{"formula": "ZrSiC2", "sg": "Pmc21, no. 26", "xc": "DFT-LDA", "remark": "doubtful: it includes the strain energy of another functional's geometry", "formation energy [eV per atom]": -0.11}
{"formula": "In2CuCrS4", "sg": "Amm2", "xc": "DFT-LDA", "formation energy [eV per atom]": -0.45}
{"formula": "Al2Zr2TeSe", "sg": "P4mm, no. 99", "xc": "r²SCAN", "formation energy [eV per atom]": -0.33}
{"formula": "Cu5Au2Al", "sg": "I4/mmm, no. 139", "xc": "MACE-MPA-0 (machine-learned potential)", "formation energy [eV per atom]": -0.10}
{"formula": "Ti2Ni2In", "sg": "P4/mbm, no. 127", "xc": "LAK", "remark": "doubtful: it includes the strain energy of another functional's geometry", "formation energy [eV per atom]": -0.33}
{"formula": "CaLi", "sg": "Pm-3m, no. 221", "xc": "HSE", "formation energy [eV per atom]": 0.01}
{"formula": "HfPd3Si5", "sg": "Imm2, no. 44", "xc": "AM05", "remark": "doubtful: it includes the strain energy of another functional's geometry", "formation energy [eV per atom]": -0.36}
{"formula": "CuBiSb", "sg": "I4mm", "xc": "DFT-LDA", "remark": "doubtful: it includes the strain energy of another functional's geometry", "formation energy [eV per atom]": 0.22}
{"formula": "ZrTa3Pt2Ge4", "sg": "P1, no. 1", "case": "P1 ordering, 50% unlike pairs", "xc": "HSE", "remark": "doubtful: it includes the strain energy of another functional's geometry", "formation energy [eV per atom]": -0.52}
{"formula": "VFe2Pt2", "sg": "C2/m, no. 12", "xc": "PET-OMat-S (machine-learned potential)", "formation energy [eV per atom]": -0.29}
{"formula": "FeCo4Pt", "sg": "P6/mmm", "xc": "r2SCAN-L", "remark": "doubtful: it includes the strain energy of another functional's geometry", "formation energy [eV per atom]": -0.02}
{"formula": "Na2SiAsP", "sg": "Ima2", "xc": "r²SCAN", "formation energy [eV per atom]": -0.50}
{"formula": "Mg2WMo", "sg": "P4mm, no. 99", "xc": "GGA-PBEsol", "formation energy [eV per atom]": 0.29}
{"formula": "Mg2AgGaSeO3", "sg": "Cm, no. 8", "xc": "SevenNet-0 (machine-learned potential)", "formation energy [eV per atom]": -1.58}
{"formula": "YMnFeSi2", "sg": "C2, no. 5", "xc": "GGA-PBEsol", "formation energy [eV per atom]": -0.70}
{"formula": "Au2MoO4", "sg": "Fd-3m, no. 227", "xc": "GGA-PBEsol", "formation energy [eV per atom]": -0.70}
{"formula": "Nb10Sn7", "sg": "P-31m, no. 162", "xc": "GGA-PBEsol", "formation energy [eV per atom]": -0.15}
{"formula": "TiNbCo4", "sg": "F-43m, no. 216", "xc": "RPA@PBEsol", "remark": "doubtful: it includes the strain energy of another functional's geometry", "formation energy [eV per atom]": -0.17}
{"formula": "Fe5CoNi", "sg": "R3m, no. 160", "xc": "PET-OMat-S (machine-learned potential)", "formation energy [eV per atom]": 0.07}
{"formula": "PbCd2Se3", "sg": "C2/c, no. 15", "xc": "r2SCAN-L", "remark": "doubtful: it includes the strain energy of another functional's geometry", "formation energy [eV per atom]": -0.63}
{"formula": "V2Co3NiSi6", "sg": "R3m, no. 160", "xc": "r²SCAN", "formation energy [eV per atom]": -0.31}
{"formula": "V2Se3Te", "sg": "R3m, no. 160", "xc": "DFT-LDA", "remark": "doubtful: it includes the strain energy of another functional's geometry", "formation energy [eV per atom]": -0.58}
{"formula": "IrSn", "sg": "P21/c", "xc": "PET-OMat-S (machine-learned potential)", "formation energy [eV per atom]": -0.06}
{"formula": "HfZrMo2Si2", "sg": "Pmn21", "xc": "GGA-PBEsol", "formation energy [eV per atom]": -0.76}
{"formula": "InAl3BAs5", "sg": "Cm, no. 8", "xc": "MACE-MPA-0 (machine-learned potential)", "formation energy [eV per atom]": -0.21}
{"formula": "Sr2TiRuO6", "sg": "Fm-3m, no. 225", "xc": "SCAN+rVV10", "formation energy [eV per atom]": -2.90}
{"formula": "Ti3Ga7", "sg": "C2/m", "xc": "r²SCAN", "remark": "doubtful: it includes the strain energy of another functional's geometry", "formation energy [eV per atom]": -0.44}
{"formula": "Ni2Cu2Zn", "sg": "R-3m, no. 166", "xc": "PET-OMat-S (machine-learned potential)", "formation energy [eV per atom]": 0.00}
{"formula": "chalcopyrite AgAlS2", "sg": "I-42d", "xc": "GGA-PBEsol", "formation energy [eV per atom]": -0.76}
{"formula": "BaAu2Si", "sg": "P63/mmc, no. 194", "xc": "PET-OMAD-S (machine-learned potential)", "formation energy [eV per atom]": -0.46}
{"formula": "Hf6RhGa2", "sg": "P-62m, no. 189", "xc": "r²SCAN", "formation energy [eV per atom]": -0.51}
{"formula": "Pt2HgSn4", "sg": "R-3m, no. 166", "xc": "PET-OMAD-S (machine-learned potential)", "formation energy [eV per atom]": -0.39}